transition-state theory on optB88-vdW//r2SCAN+rVV10 (no better than guessing on published processes) predicts that the initial uptake of tetrakis(dimethylamido)hafnium after the inhibitor aniline (100 Pa; a layer with a one-molecule gap in each cell wherever it stays) on bare W(110) versus 4H-SiC(0001), with one OH on each top Si atom (10 Pa precursor partial pressure) (remark: r2SCAN+rVV10 missed its lab check on sticking probabilities; first steps on ideal surfaces, not a film's selectivity; this approach missed its lab check on selectivity; uptake on W(110) may be too high; uptake on hydroxylated SiC may be too high) has an orders of magnitude in uptake-rate ratio, W(110) over hydroxylated SiC, at 150 °C of 0.0, an orders of magnitude in uptake-rate ratio, W(110) over hydroxylated SiC, at 250 °C of 0.0 and an orders of magnitude in uptake-rate ratio, W(110) over hydroxylated SiC, at 350 °C of 1.0.